With r²SCAN, we obtain for La2Rh3GaGe4 (space group P-4m2) an electrons per atom (filled shells, Ga 4s) of 1.0, a band centre from the Fermi level (filled shells, Ga 4s) of -7.14 eV, an electrons per atom (filled shells, Ga 4p) of 2.1, a band centre from the Fermi level (filled shells, Ga 4p) of -4.15 eV, an electrons per atom (filled shells, Ge 4s) of 1.3 and a band centre from the Fermi level (filled shells, Ge 4s) of -8.99 eV.
With r²SCAN, we obtain for La4Co2Sn (space group Cc) an electrons per atom (filled shells, La 5d) of 2.3, a band centre from the Fermi level (filled shells, La 5d) of -1.67 eV, an electrons per atom (filled shells, La 4f) of 0.2, a band centre from the Fermi level (filled shells, La 4f) of -1.34 eV, an electrons per atom (filled shells, Co 3d) of 7.9 and a band centre from the Fermi level (filled shells, Co 3d) of -1.56 eV.
With r²SCAN, we obtain for K2AgAuO4 (space group Amm2) an electrons per atom (filled shells, O 2p) of 5.0 and a band centre from the valence band top (filled shells, O 2p) of -2.52 eV.
With r²SCAN, we obtain for ScAuGe (space group P-6m2) an electrons per atom (filled shells, Ge 4p) of 3.3 and a band centre from the Fermi level (filled shells, Ge 4p) of -4.15 eV.
With r²SCAN, we obtain for Li2PuSe3 (space group C2/m) an electrons per atom (filled shells, Pu 6d) of 2.4, an electrons per atom (filled shells, Pu 5f) of 5.1, a band centre from the valence band top (filled shells, Pu 5f) of -1.31 eV, an electrons per atom (filled shells, Se 4p) of 4.7 and a band centre from the valence band top (filled shells, Se 4p) of -1.77 eV.
With r2SCAN+rVV10, we obtain for TlLaZnSe3 (space group Cmcm) an electrons per atom (filled shells, Tl 6s) of 1.9, a band centre from the valence band top (filled shells, Tl 6s) of -4.16 eV, an electrons per atom (filled shells, Tl 6p) of 0.9, an electrons per atom (filled shells, La 5d) of 1.8, an electrons per atom (filled shells, La 4f) of 0.2 and a band centre from the valence band top (filled shells, La 4f) of -1.11 eV.
Calculations on Y2PCl2 (space group P-3m1) with r2SCAN+rVV10 yield an electrons per atom (filled shells, Y 4d) of 1.9, a band centre from the Fermi level (filled shells, Y 4d) of -3.84 eV, an electrons per atom (filled shells, P 3p) of 3.9, a band centre from the Fermi level (filled shells, P 3p) of -3.53 eV, an electrons per atom (filled shells, Cl 3p) of 5.4 and a band centre from the Fermi level (filled shells, Cl 3p) of -5.84 eV.
Calculations on VTeS (space group C2/m) with r2SCAN+rVV10 yield an electrons per atom (filled shells, V 3d) of 3.8, a band centre from the Fermi level (filled shells, V 3d) of -2.41 eV, an electrons per atom (filled shells, Te 5s) of 1.9, a band centre from the Fermi level (filled shells, Te 5s) of -11.27 eV, an electrons per atom (filled shells, Te 5p) of 4.2 and a band centre from the Fermi level (filled shells, Te 5p) of -2.88 eV.
Calculations on LiAc4AuO8 (space group Cmmm) with r²SCAN yield an electrons per atom (filled shells, Au 5d) of 8.8, a band centre from the valence band top (filled shells, Au 5d) of -4.32 eV, an electrons per atom (filled shells, Ac 6d) of 1.1, a band centre from the valence band top (filled shells, Ac 6d) of -1.83 eV, an electrons per atom (filled shells, Ac 5f) of 0.4 and a band centre from the valence band top (filled shells, Ac 5f) of -1.29 eV.
With r2SCAN+U+rVV10, we obtain for V3SeI3Br4 (space group P1) an electrons per atom (filled shells, V 3d) of 3.6, a band centre from the valence band top (filled shells, V 3d) of -1.89 eV, an electrons per atom (filled shells, Se 4p) of 4.6, a band centre from the valence band top (filled shells, Se 4p) of -1.99 eV, an electrons per atom (filled shells, I 5p) of 5.2 and a band centre from the valence band top (filled shells, I 5p) of -2.23 eV.
With r²SCAN, we obtain for Zr3Zn2Ga4 (space group C2/m) an electrons per atom (filled shells, Ga 4p) of 2.6 and a band centre from the Fermi level (filled shells, Ga 4p) of -3.45 eV.
With r²SCAN, we obtain for La2CuSi3 (space group Imm2) an electrons per atom (filled shells, Si 3p) of 2.9 and a band centre from the Fermi level (filled shells, Si 3p) of -3.03 eV.
Calculations on HfRhPdAl (space group F-43m) with r²SCAN yield an electrons per atom (filled shells, Hf 5d) of 2.8, a band centre from the Fermi level (filled shells, Hf 5d) of -3.41 eV, an electrons per atom (filled shells, Rh 4d) of 8.4, a band centre from the Fermi level (filled shells, Rh 4d) of -3.07 eV, an electrons per atom (filled shells, Pd 4d) of 9.2 and a band centre from the Fermi level (filled shells, Pd 4d) of -4.20 eV.
Calculations on FeP3O9 (space group P-1) with r2SCAN+U yield an electrons per atom (filled shells, Fe 3d) of 5.6, a band centre from the valence band top (filled shells, Fe 3d) of -6.21 eV, an electrons per atom (filled shells, P 3p) of 1.1, a band centre from the valence band top (filled shells, P 3p) of -6.11 eV, an electrons per atom (filled shells, O 2p) of 5.0 and a band centre from the valence band top (filled shells, O 2p) of -3.43 eV.
Calculations on Sr3UO2(TeO3)4 (space group C2/c) with r²SCAN yield an electrons per atom (filled shells, Te 5p) of 1.9, a band centre from the valence band top (filled shells, Te 5p) of -3.73 eV, an electrons per atom (filled shells, O 2p) of 4.9 and a band centre from the valence band top (filled shells, O 2p) of -2.12 eV.
With r²SCAN, we obtain for VCo5Ga2 (space group I4/mmm) an electrons per atom (filled shells, Ga 4p) of 2.6 and a band centre from the Fermi level (filled shells, Ga 4p) of -4.44 eV.